formula, case, theory, remark, result
adsorbate-free β-Si3N4(0001), "N atom (bonded to 2 H and N, and to Si of the surface; donating 2 H bonds to N) of intact adsorbed N2H4, adsorption density 0.67 nm⁻²", r²SCAN ΔSCF on r²SCAN+rVV10 geometries, "not checked against measurements; the surface is metastable, as it has a lower form", core-level N 1s binding-energy shift (relative to N bonded to 2 H and N in gaseous N2H4) 0.88 eV; initial-state part of the N 1s shift (relative to N bonded to 2 H and N in gaseous N2H4) 3.07 eV; final-state (screening) part of the N 1s shift (relative to N bonded to 2 H and N in gaseous N2H4) -2.19 eV
"hydroxylated m-HfO2(-111) surface with terminal OH, bridging OH and H2O coverages of 2.3, 2.3 and 2.3 nm⁻²", "N atom (in C12H33HfN4; bonded to H, 2 C and Hf) of reacted Hf(NEtMe)4 (turned into C12H33HfN4 (with H from the slab, on Hf and O)), adsorption density 0.76 nm⁻²", HSE06 ΔSCF on r²SCAN+rVV10 geometries, not checked against measurements; other products may be lower, core-level N 1s binding-energy shift (relative to N bonded to 2 C and Hf in gaseous Hf(NEtMe)4) 1.91 eV